Simulation summary

Within r2SCAN + T-matrix, a Ta$_\text{Al}$ center in AlN (charge q = 0, 2S = 2) (remark: not checked against measurements; leaves out scattering by the defect's spin or reorientation) is found to have a resonant phonon-scattering frequency of 2.7 THz.
Within r2SCAN + T-matrix, a Fe$_\text{Si}$ center in 4H-SiC (4H polytype, Si(h) site, q = 0) (remark: not checked against measurements) is found to have a resonant phonon-scattering frequency of 6.9 THz.
Within r2SCAN + T-matrix, Sn on As's site in zinc-blende AlAs (F-43m) (charge -1) (remark: not checked against measurements; the defect's scattering is probably a little low; a weak resonance can come from the cell's size) is found to have a resonant phonon-scattering frequency of 2.2 THz.
A Pt$_\text{Ge}$ center in Ge (charge state q = 0) was studied in r2SCAN + T-matrix (remark: not checked against measurements; rough, as its electronic state depends on the k-points), where its resonant phonon-scattering frequency equals 0.75 THz.
W on Si's site in diamond cubic Si (Fd-3m) (neutral, 2 unpaired electrons) was studied in PBEsol (partly with r2SCAN force constants) + T-matrix (remark: not checked against measurements; leaves out scattering by the defect's spin or reorientation; from a small supercell, whose images affect the defect strongly), where its resonant phonon-scattering frequency equals 1.8 THz.
Rh on C's site in C (Fd-3m) (charge +1) was studied in HSE06 (partly with r2SCAN force constants) + T-matrix (remark: not checked against measurements; from a small supercell, whose images affect the defect strongly), where its resonant phonon-scattering frequency equals 6.1 THz.
Within HSE06 (partly with r2SCAN force constants) + T-matrix, an As$_\text{P}$ center in zinc-blende BP (F$\bar{4}$3m) (charge state q = 0) (remark: not checked against measurements) is found to have a resonant phonon-scattering frequency of 5.8 THz.
Within r2SCAN + T-matrix, a Cd$_\text{Ga}$ center in GaAs (charge state -1) (remark: not checked against measurements; the defect's scattering is probably a little low; a weak resonance can come from the cell's size) is found to have a resonant phonon-scattering frequency of 1.7 THz.
Within HSE06 (partly with r2SCAN force constants) + T-matrix, an Er$_\text{Zn}$ center in ZnInGaO$_4$ (R3m) (ordered approximant, net defect charge +1 e) (remark: not checked against measurements; the defect's scattering is probably a little low; a weak resonance can come from the cell's size; the real, disordered material conducts heat much less well) is found to have a resonant phonon-scattering frequency of 2.2 THz.
Within r2SCAN + T-matrix, Sb on B's site in BN (F-43m) (charge +2) (remark: not checked against measurements; the defect's scattering is probably a little low; a weak resonance can come from the cell's size) is found to have a resonant phonon-scattering frequency of 5.5 THz.
Within PBEsol (partly with r2SCAN force constants) + T-matrix, the As vacancy in InAs (charge state +1) (remark: not checked against measurements; the defect's scattering is probably a little low; a weak resonance can come from the cell's size; the host's gap nearly or wholly closes in this functional; a lower structure may have been missed; this charge state may not be the stable one) is found to have a resonant phonon-scattering frequency of 2.2 THz.
A Zn$_\text{Al}$ center in AlSb (charge state -1) was studied in HSE06 (partly with r2SCAN force constants) + T-matrix (remark: not checked against measurements; the defect's scattering is probably a little low; a weak resonance can come from the cell's size), where its resonant phonon-scattering frequency equals 1.6 THz.